Simulation summary

Formula, Case, Method, Remark, Fermi contact term of the ⁶⁹Ga nucleus [MHz], ⁶⁹Ga hyperfine tensor principal component with the smallest absolute value [MHz], Principal value of A(⁶⁹Ga) with the second-largest magnitude [MHz], Principal ⁶⁹Ga HFCC (largest in magnitude) [MHz]
a-GaZnO (Ga:Zn = 5:1), "Ga atom (neighbours O at 1.81, 1.87, 1.90 and 1.97 Å; H at 1.78 Å; nearest metal Ga at 2.66 Å; 1.78 Å from the defect) at an O vacancy holding one H (charge 0; as H on metal; the missing O was bonded to 3 Ga; nearest metals Ga at 1.6 Å, Ga at 1.7 Å, Ga at 2.3 Å, Ga at 3.3 Å and Ga at 3.4 Å)", HSE06 on r2SCAN geometries, not checked against measurements; a learned potential made the glass; this method's Ga and In couplings were 30 to 70% too small in two measured radicals; the isotropic part lacks core polarization; this form is never the stable one in HSE06, 253, 227, 230, 301
a-GaZnO (Ga:Zn = 2:1), "Ga atom (neighbours O at 1.86, 1.94, 1.98 and 2.03 Å; H at 1.86 Å; nearest metal Zn at 2.88 Å; 1.86 Å from the defect) with the most spin in its sphere at an O vacancy holding two H (charge +1; as H2; the missing O was bonded to 2 Ga and 2 Zn; nearest metals Ga at 2.2 Å, Ga at 2.3 Å, Zn at 2.3 Å, Zn at 2.4 Å and Zn at 3.4 Å)", HSE06 on r2SCAN geometries, not checked against measurements; a learned potential made the glass; this method's Ga and In couplings were 30 to 70% too small in two measured radicals; the isotropic part lacks core polarization; this form is never the stable one in HSE06, 1257, 1209, 1214, 1348
amorphous Ga-Zn oxide (Ga:Zn = 1:1), "Ga atom (neighbours O at 1.78, 1.84 and 1.90 Å; nearest metal Zn at 2.68 Å; 1.56 Å from the defect) with the most spin in its sphere at an O vacancy (charge +1; the missing O was bonded to 2 Ga and 1 Zn; nearest metals Ga at 1.6 Å, Ga at 2.0 Å, Zn at 2.4 Å, Zn at 3.1 Å and Zn at 3.2 Å)", DFT (r2SCAN), not checked against measurements; a learned potential made the glass; this method's Ga and In couplings were 30 to 70% too small in two measured radicals; the isotropic part lacks core polarization; this form is never the stable one in HSE06, 1680, 1603, 1604, 1831
a-InGaO (In:Ga = 1:1), "Ga atom (neighbours O at 1.82, 1.83, 1.86 and 1.87 Å; nearest metal Ga at 3.16 Å; 3.92 Å from the defect) at an O vacancy holding one H (charge 0; as H on metal; the missing O was bonded to 3 In and 1 Ga; nearest metals Ga at 1.7 Å, In at 2.2 Å, In at 2.7 Å, In at 2.8 Å and Ga at 3.5 Å)", DFT (r2SCAN), not checked against measurements; a learned potential made the glass; this method's Ga and In couplings were 30 to 70% too small in two measured radicals; the isotropic part lacks core polarization; this form is never the stable one in HSE06, 109, 105, 105, 118
"amorphous mixed oxide of indium, gallium and zinc in the atomic proportions 4:2:3", "Ga atom (neighbours O at 1.85, 1.94, 1.98 and 2.09 Å; H at 1.69 Å; nearest metal Zn at 2.82 Å; 1.69 Å from the defect) at an O vacancy holding one H (charge 0; as H on metal; the missing O was bonded to 2 In and 1 Zn; nearest metals Zn at 1.9 Å, In at 1.9 Å, In at 2.9 Å, In at 2.9 Å and Ga at 3.2 Å)", DFT (r2SCAN), not checked against measurements; a learned potential made the glass; this method's Ga and In couplings were 30 to 70% too small in two measured radicals; the isotropic part lacks core polarization; this form is never the stable one in HSE06, 254, 239, 240, 284
"amorphous mixed oxide of indium, gallium and zinc in the atomic proportions 3:1:1", "Ga atom (neighbours O at 1.86, 1.87, 1.88 and 1.89 Å; nearest metal Ga at 2.98 Å; 3.97 Å from the defect) at an O vacancy with one H 3.0 Å away (charge 0; as H on metal; the missing O was bonded to 2 In, 1 Ga and 1 Zn; the metals nearest to the vacant site are In at 2.0 Å, In at 2.1 Å, In at 2.5 Å, Zn at 2.6 Å and Ga at 3.2 Å)", DFT (r2SCAN), not checked against measurements; a learned potential made the glass; this method's Ga and In couplings were 30 to 70% too small in two measured radicals; the isotropic part lacks core polarization; this form is never the stable one in HSE06, 47.5, 44.1, 44.4, 54.0
amorphous form of Ga2O3, "Ga atom (neighbours O at 1.80, 1.82, 1.83 and 1.85 Å; nearest metal Ga at 3.00 Å; 4.55 Å from the defect) at an O vacancy holding one H (charge 0; as H on metal; the missing O was bonded to 3 Ga; nearest metals Ga at 1.6 Å, Ga at 1.8 Å, Ga at 2.3 Å, Ga at 3.3 Å and Ga at 3.7 Å)", DFT (r2SCAN), not checked against measurements; a learned potential made the glass; this method's Ga and In couplings were 30 to 70% too small in two measured radicals; the isotropic part lacks core polarization; this form is never the stable one in HSE06, 112, 108, 108, 119
"amorphous mixed oxide of indium, gallium and zinc in the atomic proportions 1:3:6", "Ga atom (neighbours O at 1.81, 1.83, 1.86 and 1.94 Å; nearest metal Zn at 3.17 Å; 5.26 Å from the defect) at an O vacancy holding one H (charge 0; as H on metal; the missing O was bonded to 1 Ga and 3 Zn; nearest metals Zn at 1.8 Å, Zn at 2.0 Å, Ga at 2.2 Å, Zn at 2.5 Å and Zn at 3.2 Å)", LAK on r2SCAN geometries, not checked against measurements; a learned potential made the glass; the isotropic part lacks core polarization; this form is never the stable one in HSE06, 143, 135, 135, 159
"amorphous mixed oxide of indium, gallium and zinc in the atomic proportions 3:2:1", "Ga atom (neighbours O at 1.85, 1.85 and 1.90 Å; nearest metal Ga at 3.03 Å; 2.02 Å from the defect) with the most spin in its sphere at an O vacancy holding one H (charge 0; as H on metal; the missing O was bonded to 2 In, 1 Ga and 1 Zn; nearest metals Zn at 1.9 Å, Ga at 2.0 Å, In at 2.5 Å, In at 3.0 Å and In at 3.6 Å)", HSE06 on r2SCAN geometries, not checked against measurements; a learned potential made the glass; it may ionize in a larger cell; this method's Ga and In couplings were 30 to 70% too small in two measured radicals; the isotropic part lacks core polarization; this form is never the stable one in HSE06, 2652, 2585, 2587, 2785
a-InGaO (In:Ga = 1:5), "Ga atom (neighbours O at 1.78, 1.83, 1.87 and 1.88 Å; nearest metal Ga at 2.98 Å; 7.32 Å from the defect) at an O vacancy holding one H (charge 0; as H on metal; the missing O was bonded to 3 Ga; nearest metals Ga at 1.9 Å, Ga at 1.9 Å, Ga at 2.5 Å, Ga at 3.3 Å and Ga at 3.5 Å)", DFT (r2SCAN), not checked against measurements; a learned potential made the glass; this method's Ga and In couplings were 30 to 70% too small in two measured radicals; the isotropic part lacks core polarization; this form is never the stable one in HSE06, 57.5, 54.2, 54.4, 63.8
amorphous Ga-Zn oxide (Ga:Zn = 1:5), "Ga atom (neighbours O at 1.82, 1.84, 1.87 and 1.90 Å; nearest metal Zn at 2.77 Å; 4.67 Å from the defect) at an O vacancy holding one H (charge 0; as H on metal; the missing O was bonded to 1 Ga and 2 Zn; nearest metals Zn at 1.6 Å, Ga at 1.9 Å, Zn at 1.9 Å, Zn at 3.1 Å and Zn at 3.5 Å)", LAK on r2SCAN geometries, not checked against measurements; a learned potential made the glass; it may ionize in a larger cell; the isotropic part lacks core polarization; this form is never the stable one in HSE06, 78.0, 75.1, 75.3, 83.5
"amorphous mixed oxide of indium, gallium and zinc in the atomic proportions 1:2:1", "Ga atom (neighbours O at 1.83, 1.84 and 1.89 Å; H at 1.63 Å; nearest metal In at 2.94 Å; 1.63 Å from the defect) at an O vacancy holding one H (charge 0; as H on metal; the missing O was bonded to 2 In and 1 Ga; nearest metals Ga at 2.0 Å, In at 2.1 Å, In at 2.2 Å, In at 3.2 Å and Zn at 3.3 Å)", LAK on r2SCAN geometries, not checked against measurements; a learned potential made the glass; it may ionize in a larger cell; the isotropic part lacks core polarization; this form is never the stable one in HSE06, 416, 395, 396, 457